Calculated properties

Compound, Symmetry, Case, Method, Remark, Result
Al1 Ir1 Li1 Ta1 (110) surface, F-43m, slab thickness = 6.5 Å, HISS, doubtful: it includes the strain energy of another functional's geometry, surface energy 2.75 J/m2
SrAu2Ag2, I4/mmm, "(100) surface, 8.3 Å film", rev-vdW-DF2, -, calculated band gap 0.00 eV
Ta5WAl2C4, P-3m1, "neutral Ta interstitial, 48-atom cell, from the pure elements", N12, doubtful: it includes the strain energy of another functional's geometry, formation energy 2.58 eV
Ba2 In4 Sn1 Zn3, P-4m2, -, DFT-PBEsol, -, density of states within about 0.4 eV of the Fermi level 0.370 states/eV per atom